First-principles data

Q: What does PBE+SOC give for a (001)-oriented surface of FeB-type hafnium monosilicide (10.5 Å slab)?
A: The vacuum work function is 4.05 eV.

Q: What does rev-vdW-DF2 give for a sheet of Ta2PdS6 [C2/m] (2 layers)?
A: The vacuum work function is 5.68 eV.

Task: estimate the DFT (PBEsol) result for a (10-10)-oriented surface of NbTa2N3 [P-62m, hexagonal] (9.0 Å slab).
Answer: vacuum work function 4.70 eV

Q: What does DFT (PBE) give for a (001)-oriented surface of W2Ta [Fmmm, orthorhombic] (6.8 Å slab)?
A: The vacuum work function is 4.96 eV.

Experimentally, CoSi2 (Fm-3m) has a work function of 4.4 eV (approximate mid-value of reported values).
Task: estimate the DFT (PBEsol) result for a (110)-oriented surface of CaF2-type cobalt disilicide (3.8 Å slab).
Answer: vacuum work function 4.85 eV

Task: estimate the r2SCAN meta-GGA result for a (11-20)-oriented surface of Nb4C2PS [P-6m2, hexagonal] (6.6 Å slab).
Answer: vacuum work function 4.10 eV

Q: What does DFT (PBE) give for a (10-10)-cut slab of lanthanum metal (ca. 10 Å thick)?
A: The vacuum work function is 3.06 eV.

Q: What does DFT (PBEsol) give for a (110)-oriented surface of L10 PtCo (7.5 Å slab)?
A: The vacuum work function is 5.20 eV.

Task: estimate the DFT (PBE) result for a (10-10)-oriented surface of MoTiC2 [R-3m, rhombohedral] (5.3 Å slab).
Answer: vacuum work function 4.16 eV

Task: estimate the DFT (PBE) result for a (001)-oriented surface of MoOSe [P213, cubic] (11.1 Å slab) (remark: doubtful: the cells may differ in a second way, such as a distortion that only some of them made, so their differences needn't come from the stated change).
Answer: vacuum work function 4.98 eV

Q: What does DFT-LDA give for a (100)-oriented surface of VZrSi2 [Pmn21, orthorhombic] (5.5 Å slab)?
A: The vacuum work function is 4.18 eV.

Task: estimate the r2SCAN meta-GGA result for a (111)-cut slab of In2Au (ca. 11 Å thick).
Answer: vacuum work function 4.19 eV